Simulation summary

compound & symmetry & functional & remark & E_f [eV/atom] \\
\hline
Pd5AuIn4 & P4/mmm & DFT-PBEsol & - & -0.46 \\
RuSrN3 & Cmcm & DFT (r2SCAN) & doubtful & -0.34 \\
Cd3Ni2Zr & P6/mmm & PET-OMat-S (machine-learned potential) & - & 0.09 \\
W3NbSe8 & Pmm2 & optPBE-vdW & - & -0.61 \\
CdPdCs2Br6 & I4/mmm & LAK & - & -1.46 \\
Cd2V3HfC2 & P3m1 & PET-OMat-S (machine-learned potential) & - & -0.34 \\
Mg5ZnSe4Te2 & P3m1 & rSCAN & doubtful: it includes the strain energy of another functional's geometry & -1.19 \\
CuNiCo4 & P-6 & DFT (LDA) & - & 0.07 \\
Al4Ni2IrRu & Pmm2 & DFT (r2SCAN) & - & -0.82 \\
Zr4CrN5 & R-3m & DFT (r2SCAN) & - & -1.72 \\
ZrNbNi2Si4 & P4mm & PET-OMat-S (machine-learned potential) & - & -0.62 \\
Pb4HgS3Se2 & I4/mmm & hybrid DFT (HSE06) & - & -0.46 \\